DFT results

crystal & symmetry & functional & lowest optical phonon at the zone centre (negative if imaginary) [cm⁻¹] \\
\hline
Pb3ZrPtO7 & I4mm & SevenNet-0 (machine-learned potential) & -129.8 \\